{"formula": "orthorhombic Rh5Hf", "sg": "Cmmm, #65", "case": "+0.5% biaxial strain in the (001) plane", "xc": "DFT (r2SCAN)", "longest Hf bond length in the first coordination shell [Å]": 2.794, "strain perpendicular to the (001) plane [%]": -0.497}
{"formula": "orthorhombic AlHfGe", "sg": "Cmcm, #63", "case": "-1.5% biaxial strain in the (001) plane", "xc": "DFT (r2SCAN)", "longest Hf bond length in the first coordination shell [Å]": 3.264, "strain perpendicular to the (001) plane [%]": 1.437}
{"formula": "monoclinic TaZrHfTiSe8", "sg": "Cm, #8", "case": "at 4 GPa", "xc": "r2SCAN+D3(BJ)", "longest Hf bond length in the first coordination shell [Å]": 2.656, "ΔV/V_0 [%]": -8.208}
{"formula": "Zr2Hf2S7Se", "sg": "Cm", "case": "at 8 GPa", "xc": "hybrid DFT (HSE06)", "longest Hf bond length in the first coordination shell [Å]": 2.624, "ΔV/V_0 [%]": -12.66}
{"formula": "monoclinic HfTi2S4Se2", "sg": "Cm, #8", "case": "at 8 GPa", "xc": "r2SCAN+D3(BJ)", "longest Hf bond length in the first coordination shell [Å]": 2.598, "ΔV/V_0 [%]": -13.08}
{"formula": "orthorhombic PbCuHf", "sg": "Pnma, #62", "case": "-2% biaxial strain in the (100) plane", "xc": "DFT (r2SCAN)", "longest Hf bond length in the first coordination shell [Å]": 3.314, "strain perpendicular to the (100) plane [%]": 1.979}
{"formula": "orthorhombic Hf3B4", "sg": "Immm, #71", "case": "at 10 GPa", "xc": "DFT (r2SCAN)", "longest Hf bond length in the first coordination shell [Å]": 2.703, "ΔV/V_0 [%]": -4.103}
{"formula": "orthorhombic HfSe3", "sg": "Cmcm, #63", "case": "+0.5% biaxial strain in the (010) plane", "xc": "HSE06+D3", "longest Hf bond length in the first coordination shell [Å]": 2.864, "strain perpendicular to the (010) plane [%]": -0.247}